First-principles data

Crystal, Symmetry, System, Method, Result
magnesium carbodiimide, "R3̄m, no. 166", at 4 GPa, GGA-PBEsol, lowest zone-centre optic mode frequency (negative when imaginary) 271.6 cm⁻¹
ordered Ga₀.₇₅Al₀.₂₅P₀.₅As₀.₅, "Pmm2, no. 25", at 1 GPa, DD-r2SCANH, theoretical electronic band gap 2.04 eV
PoAl₂S₄, "I4/m, no. 87", -, GGA-PBEsol, hole effective mass (harmonic mean over directions) 0.770 m_e; Hill shear modulus 21.62 GPa; Young's modulus E in the Hill approximation 48.68 GPa; c11 50.36 GPa; c12 -11.39 GPa; c13 11.07 GPa
CaCuN, P42/mmc, -, HLE17, conduction-band effective mass 0.36 m_e
Cd2YBiO6, R3, -, HISS, conduction-band effective mass 0.33 m_e
LiCuIn2Te2Se2, Fmm2, -, TASK, hole effective mass (harmonic mean over directions) 0.470 m_e
KAuP₂, "Cm, no. 8", -, GGA-PBEsol, Θ_D (elastic) 187.6 K
Sr₂LuBiO₆, "Fm3̄m, no. 225", -, r2SCAN meta-GGA, cell volume per atom 14.9 Å³ per atom